DFT results

substrate-free film of 4 cation layers cut parallel to (110) from crystalline GeO$_2$ of the α-PbO$_2$ structure type (Pbcn), 2 adsorbed H$_2$O per face per 33 Å² surface unit cell, indices based on a 4.3 × 5.3 × 4.8 Å unit cell by r²SCAN+rVV10 (remark: the same calculation in HSE06 missed its lab check; sensitive to the arrangement of H; the k-mesh can miss a band edge) -> E$_{vac}$ − E$_{VBM}$(bulk) averaged over both surfaces 7.76 eV
t-ZrO$_2$ (101) slab in vacuum (P42/nmc, 5 cation layers), Miller indices referred to a 3.6 × 3.6 × 5.2 Å cell, NH substituted for O, 4 per 45 Å² surface cell on each side by one-shot HSE06 on r²SCAN+rVV10 orbitals and geometries (remark: this method missed its lab check; sensitive to the arrangement of H; the k-mesh can miss a band edge) -> bulk-referenced ionization potential on the side with the higher vacuum level 6.71 eV, ionization energy from the bulk VBM at the surface with the lower vacuum level 6.64 eV
t-HfO$_2$ (101) slab in vacuum (P42/nmc, 6 cation layers), indexed on a 3.6 × 3.6 × 5.2 Å cell, with 2 H2O taken up on each face, doped with 2 N for O and 1 O vacancy per 45 Å² cell, dopants in the middle layers by r²SCAN+rVV10 (remark: not checked against measurements; sensitive to the arrangement of H; the k-mesh can miss a band edge) -> ionisation energy at the face with the higher vacuum level before doping 6.79 eV, I$_P$ at the lower-vacuum-level face (pre-doping) 6.22 eV, electron affinity of the surface that had the higher vacuum level before doping 2.71 eV, EA, face with the lower undoped vacuum level 2.14 eV, calculated band-gap energy (counting any surface states) 4.08 eV
a free-standing (111) film of 10 cation layers cut from polar orthorhombic (Pca21) Hf0.5Zr0.5O2, polar axis c, Hf and Zr in alternate planes, with 1 × (F⁻ added on the positive face and O replaced by F on the negative face) per 45 Å² cell by one-shot HSE06 on r²SCAN+rVV10 orbitals and geometries (remark: this method missed its lab check; the k-mesh can miss a band edge) -> bulk-referenced IP on the positive side of the polarization 8.56 eV, ionization energy from the bulk VBM at the negative polar surface 7.73 eV
substrate-free ZrO$_2$ film 6 cation layers thick, cut parallel to the (001) plane of the monoclinic P21/c crystal, bare 2×1 supercell of 54 Å² with 2 La substituting for Zr and 1 O vacancy, dopants in cation layer 2 from the surface by one-shot HSE06 on r²SCAN+rVV10 orbitals and geometries (remark: not checked against measurements; includes a lasting rearrangement of the host; the k-mesh can miss a band edge) -> ionization energy (IE) on the side nearer the dopant atoms 8.36 eV, far-side ionization potential (IP) 8.87 eV, surface electron affinity on the side of the slab closer to the dopants 3.01 eV, electron affinity (E$_{vac}$ − E$_C$), far face 3.52 eV, calculated band-gap energy (counting any surface states) 5.35 eV
isolated slab with 6 metal-atom layers built from bulk ferroelectric Pca21 ZrO$_2$ in the (010) orientation, polar c axis, 2×1 lateral cell of 54 Å², no passivation, 1 substitutional Ti on Zr in the central layers by one-shot HSE06 on r²SCAN+rVV10 orbitals and geometries (remark: not checked against measurements; the k-mesh can miss a band edge) -> ionization energy of the surface with the higher vacuum level 8.79 eV, ionisation energy on the lower-vacuum-level side 8.60 eV, electron affinity χ on the side with the higher vacuum level 3.83 eV, electron affinity E$_{ea}$ of the termination with the lower vacuum energy 3.64 eV, calculated band-gap energy (counting any surface states) 4.96 eV
substrate-free cubic CeO$_2$ film (Fm-3m fluorite phase, (110) orientation, 8 cation layers), with 2 adsorbed NH$_3$ per face in a 42 Å² surface unit cell by r²SCAN+rVV10 (remark: not checked against measurements; sensitive to the arrangement of H; the k-mesh can miss a band edge) -> energy from the valence band maximum to the vacuum level (average of both surfaces) 4.20 eV, χ (mean of both faces) 2.26 eV, calculated band-gap energy (counting any surface states) 1.93 eV
substrate-free Hf$_{0.5}$Zr$_{0.5}$O$_2$ film 6 cation layers thick, cut parallel to the ($\bar{1}$11) plane of the monoclinic P21/c crystal, Hf and Zr in alternate planes, 2×1 cell, bare, doped with 2 La for Hf and 1 O vacancy per 88 Å² cell, dopants in the second cation layer by r²SCAN+rVV10 (remark: not checked against measurements; the k-mesh can miss a band edge) -> ionization energy (IE) on the side nearer the dopant atoms 6.65 eV, far-side ionization potential (IP) 6.82 eV, surface electron affinity on the side of the slab closer to the dopants 3.09 eV, electron affinity (E$_{vac}$ − E$_C$), far face 3.27 eV, calculated band-gap energy (counting any surface states) 3.56 eV